Mo(110), with half a layer of O in threefold hollows (2×1), surface Mo atom (bonded to O and 10 Mo, and to C and O of the adsorbate; 1.1 Å below the adsorbate-free surface's top heavy atom; one of 3 alike) beside intact adsorbed tricarbonyl(1,3-cyclohexadiene)ruthenium, coverage 0.89 per nm² by r2SCAN+rVV10 (remark: a bond of the surface opens) -> molybdenum–oxygen bond length 2.03 Å, shortest Mo–Mo bond length 2.67 Å, Mo-Mo bond length (max) 3.23 Å, interatomic distance of the Mo-C bond (substrate to adsorbate) 2.23 Å, interatomic distance of the Mo-O bond (substrate to adsorbate) 2.30 Å